r2SCAN+rVV10 predicts that a 2-atom Ni cluster on hydroxylated monoclinic HfO₂(1̄11), with 2.3 terminal OH and 2.3 bridging OH per nm² (minimum-energy configuration found, non-reacted with the surface) (remark: this method missed its lab check) has a per-atom dissociation energy of the supported cluster into isolated adatoms of 0.05 eV, an energy to remove one atom from the cluster as an isolated adatom of 0.09 eV, an energy per metal atom referenced to the bulk phase of the metal of 2.05 eV and a cluster binding energy per atom with respect to atoms in vacuum (> 0 if bound) of 2.80 eV.